DFT results

r²SCAN gives an O vacancy with added NH near the interface of orthorhombic Hf0.5Zr0.5O2(100) on amorphous SiO2 (0.3 Å into the orthorhombic Hf0.5Zr0.5O2 from interface 1) (remark: one site in one model; a metastable level in HSE06; the passivant doesn't stay bonded at the defect; the defect moves or rebonds away from this site; includes a wider rearrangement of the stack; its depth differs with its charge; the same calculation in HSE06 missed its lab check) a transition level above valence band of orthorhombic Hf0.5Zr0.5O2 (+4/+3) of 1.23 eV.